formula  system  theory  remark  0 K thermochemical threshold energy [eV]
gas-phase dissociative electron attachment e⁻ + MoCl5(NHMe) → MoCl5⁻ + NHMe  -  PBE0-D3(BJ)//ωB97X-D3(BJ)  not checked against measurements  -2.70
gas-phase dissociative electron attachment e⁻ + ZnMe(OAc) → ZnMe + OAc⁻  -  ωB97M-V//ωB97X-D3(BJ)  not checked against measurements  1.39
gas-phase EI fragmentation pathway TiF2(NH2) + e⁻ → TiF(NH2) + F⁺ + 2e⁻  -  r²SCAN-D4//ωB97X-D3(BJ)  not checked against measurements  24.12
gas-phase dissociative ionization e⁻ + BMe(OEt) → B(OEt)⁺ + CH3 + 2 e⁻  -  r²SCAN-D4//ωB97X-D3(BJ)  not checked against measurements  11.00
gas-phase dissociative electron attachment e⁻ + Si(OMe)3(StBu) → Si(OMe)2(StBu)⁻ + OCH3  -  B2GP-PLYP-D3(BJ)//ωB97X-D3(BJ)  not checked against measurements  3.51
gas-phase dissociative ionization e⁻ + YH(NHMe)2 → YH(NHMe) + NHMe⁺ (rearranged) + 2 e⁻  -  ωB97M-V//ωB97X-D3(BJ)  not checked against measurements  9.91
the gas-phase ion-pair formation e⁻ + CH2FO → HCHO⁺ + F⁻ + e⁻  parent molecule: fluoromethoxy radical  r²SCAN-D4//ωB97X-D3(BJ)  not checked against measurements  9.45
gas-phase dissociative ionization e⁻ + NHEt → MeCH=NH + H⁺ + 2 e⁻  parent molecule: ethylaminyl radical  r²SCAN-D4//ωB97X-D3(BJ)  not checked against measurements  14.89
RuO2I⁺ formation from gas-phase RuO2I2 (e⁻ + RuO2I2 → RuO2I⁺ + I + 2e⁻)  -  B2GP-PLYP-D3(BJ)//ωB97X-D3(BJ)  not checked against measurements; includes a large, rough spin-orbit shift; a ground state's spin is unsure  11.61
gas-phase dissociative ionization e⁻ + CF3C≡CF → CF3⁺ + C2F + 2 e⁻  parent molecule: tetrafluoropropyne  CCSD(T)//ωB97X-D3(BJ)  -  14.44
gas-phase dissociative electron attachment e⁻ + TaEtCl2 → TaEtCl⁻ + Cl  -  r²SCAN-D4//ωB97X-D3(BJ)  not checked against measurements; a ground state's spin is unsure  4.33
the gas-phase dissociative ionization e⁻ + ZrCl3(NH2) → ZrCl2(NH2)⁺ + Cl + 2 e⁻  -  PBE0-D3(BJ)//ωB97X-D3(BJ)  not checked against measurements  12.03